DFT results

tetragonal C4H12Cl2CuN20 in P4nc was studied in PBEsol+SOC, where its highest spin magnetic moment among all atomic sites equals 0.599 Bohr magnetons and its maximum absolute site-resolved orbital moment m_orb equals 0.087 Bohr magnetons.
Within r²SCAN, orthorhombic Ba3SrAu2O in Cmmm is found to have a mean density of states in a window of roughly ±0.4 eV centred on EF of 0.688 states/eV per atom.
Within AM05, hexagonal SrAg2Ga3 in P6/mmm is found to have a calculated band gap Eg of 0.00 eV.
Pt3SiGe4 in Pm was studied in HSE06, where its formation energy from the elements equals -0.33 eV per atom.
Within PBEsol, cubic TaRh3B in Pm-3m (remark: without LO-TO splitting) is found to have a highest-frequency Γ mode without LO–TO splitting of 618 cm^-1.
Within HSEsol+SOC, rhombohedral Lu2SiSe in R-3m is found to have a calculated band gap Eg of 0.00 eV.
Within LDA, cubic Y3Tl in Pm-3m (-1.5% biaxial strain parallel to (111)) is found to have a mean density of states in a window of roughly ±0.2 eV centred on EF of 1.451 states/eV per atom, an average Fermi velocity of 2.302 10⁵ m/s, an E(ε) − E(0) of 4.196 meV per atom and a mean biaxial stress (tension positive) of -1.814 GPa.
Zr2WTiTe8 in C2/m (-3% biaxial strain in the (100) plane) was studied in LDA, where its mean density of states in a window of roughly ±0.4 eV centred on EF equals 0.568 states/eV per atom.
Cd3MgSSe3 in P3m1 was studied in PBEsol, where its formation energy from the elements equals -0.75 eV per atom.
MgNi4Ga3 in R-3m was studied in PBEsol+DMFT, where its calculated band gap Eg equals 0.00 eV.
Within MACE-MPA-0 (machine-learned potential), La3Sn4Ge2 in C2/m (on the lattice of La3Al4Ge2) is found to have a Voigt–Reuss–Hill shear modulus of 23.12 GPa, a Hill-averaged Young's modulus of 64.27 GPa, a Poisson's ratio (Hill) of 0.390, an aggregate compressional wave velocity VP of 4.027 km/s, a S-wave velocity of the polycrystalline material of 1.712 km/s and a θD from elastic constants of 199.1 K.
cubic HfFeCd4 in F-43m (at the lattice parameters of HfFeZn4) was studied in HISS (remark: doubtful: the gap is so narrow that the bands may be crossed or inverted), where its calculated direct band gap equals 0.190 eV.
Within LDA, monoclinic HfZr2TaSe8 in P2/m is found to have a mean density of states in a window of roughly ±0.4 eV centred on EF of 0.315 states/eV per atom.
Within r²SCAN, tetragonal LaTa2Fe3 in P4/mmm (AFM stacking of FM (100) layers) is found to have a mean density of states in a window of roughly ±0.4 eV centred on EF of 0.732 states/eV per atom and a highest spin magnetic moment among all atomic sites of 1.350 Bohr magnetons.
gamma-Ba4Ta2O9 in P63/m (under uniaxial strain of -1.2% in the [1-100] direction) was studied in r²SCAN, where its lowest Γ-point phonon frequency excluding acoustic modes (imaginary reported as negative) equals 37.39 cm^-1, its average high-frequency dielectric constant equals 3.636 and its direction-averaged n(0) equals 1.907.
Within r²SCAN, orthorhombic lithium orthotantalate in Pmn21 (external pressure of 7.5 GPa) is found to have a mh* (harmonic average over directions) of 2.099 m0.
Within HSE06, tetragonal Ti8Rh in I4/mmm is found to have an average volume per atom of 16.4 A^3/atom.
hexagonal VCo7 in P-6m2 was studied in r²SCAN (remark: doubtful), where its elastic stiffness c13 equals 117.2 GPa, its elastic stiffness c33 equals 385.0 GPa, its elastic stiffness c44 equals 94.64 GPa, its highest spin magnetic moment among all atomic sites equals 1.886 Bohr magnetons, its Poisson's ratio (Hill) equals 0.307 and its aggregate compressional wave velocity VP equals 6.178 km/s.
rhombohedral Mg5HgSSe5 in R3 was studied in PET-OMAD-S (machine-learned potential), where its average volume per atom equals 25.9 A^3/atom.
Within PBE, hexagonal TmMn6GaGe5 in P6mm is found to have an average volume per atom of 14.5 A^3/atom.
rhombohedral Zr4NbC3N2 in R-3m was studied in r²SCAN, where its mean density of states in a window of roughly ±0.2 eV centred on EF equals 0.224 states/eV per atom.
tetragonal CaGe2S3 in I4/mmm (at the lattice parameters of CaSn2S3) was studied in HSE06, where its calculated direct band gap equals 1.389 eV and its mh* (harmonic average over directions) equals 0.211 m0.
Within PBEsol, tetragonal Mn2RuAuSb2 in P-4m2 is found to have a mean density of states in a window of roughly ±0.2 eV centred on EF of 0.504 states/eV per atom, a near-EF spin polarization of 56.86 % and a highest spin magnetic moment among all atomic sites of 3.582 Bohr magnetons.
orthorhombic Fe3CuPtNi7 in Pmmm was studied in vdW-DF2, where its mean density of states in a window of roughly ±0.4 eV centred on EF equals 0.858 states/eV per atom, its near-EF spin polarization equals -63.11 % and its highest spin magnetic moment among all atomic sites equals 2.958 Bohr magnetons.
Within r2SCAN+D3(BJ), monoclinic C24H16S2 in P21/c (external pressure of 1 GPa) is found to have a mh* (harmonic average over directions) of 2.506 m0.
Within r²SCAN, orthorhombic CdSr2RhO5 in Immm (-2.25% biaxial strain parallel to (001)) is found to have a longest center-to-vertex distance in the Cd coordination polyhedron of 2.895 Å and an εzz (z normal to the (001) plane) of 1.213 %.
monoclinic Pd2TeSe3 in Pc (+1.5% biaxial strain parallel to (010)) was studied in rev-vdW-DF2, where its average volume per atom equals 21.5 A^3/atom.
MgPt5Sn in P4/mmm was studied in HSE06, where its formation energy from the elements equals -0.61 eV per atom.
trigonal Mo2SSe3 in P3m1 (+3% biaxial strain parallel to (0001)) was studied in HSE06@PBE, where its calculated band gap Eg equals 0.71 eV.
orthorhombic Ca2LaNaSe4 in Cmmm (at the lattice parameters of Ca2LaAgSe4) was studied in HSE06, where its CBM effective mass equals 0.43 m0.
monoclinic Cu2HgSnS3Te in Cm (+5.4% shear, axes [001] and [010]) was studied in HSE06 (remark: doubtful), where its calculated band gap Eg equals 0.50 eV.
Ge2H2Cl4 in P21/c was studied in r2SCAN+D3(BJ) (remark: doubtful), where its CBM effective mass equals 2.15 m0.